Calculated properties

At the GAM level, InNaH4 (space group Cmcm) (remark: doubtful: it relaxed to a cell whose proportions differ from the given one's by over 8%) shows a static ε_r of 6.
At the GGA-PBEsol level, BeZnTe2 (space group P-4m2) (+0.75% uniaxial strain along [001]) shows a static ε_r of 10.
At the r²SCAN+D3(BJ)-ATM level, Zn2LiNaK2Te4 (space group C222) shows a static ε_r of 13.
According to DFT-LDA, Co4Nb3TaGe4 (space group P-43m) has a static ε_r of 32.
At the r²SCAN+D3(BJ) level, calcium metagermanate perovskite (space group Pnma) (ε_biax = -0.75% in the (100) plane) shows a static ε_r of 16. When CaGeO3 (perovskite, Pnma) is measured, the static permittivity is 25 (approximate, decompressed high-pressure phase, infrared reflectivity).
At the GGA-PBEsol level, CaB2SiO6 (space group R-3) (ε_biax = +2% in the (11-20) plane) shows a static ε_r of 10.
At the GGA-PBEsol level, Lu2BiSbO6 (space group R3) (-0.5% biaxial strain in the (0001) plane) shows a static ε_r of 17.
At the r2SCAN meta-GGA level, copper(I) tetracyanoborate (space group P-43m) (biaxially strained by +2.4% in the (111) plane, cell otherwise fixed) shows a static ε_r of 3.
At the GGA-PBEsol level, orthorhombic copper zinc silicon sulfide (ε_biax = -1.5% in the (001) plane) shows a static ε_r of 10.
According to GGA-PBEsol, Ca3SrO4 (space group Pm-3m) (ε_biax = +1% in the (001) plane) has a static ε_r of 23.
At the GGA-PBEsol level, GaAl2BP4 (space group R3m) (-1.2% biaxial strain in the (0001) plane) (remark: doubtful) shows a static ε_r of 11.
According to r2SCAN meta-GGA, Li2NaBrI2 (space group I4/mmm) (under an applied pressure of 1 GPa) has a static ε_r of 15.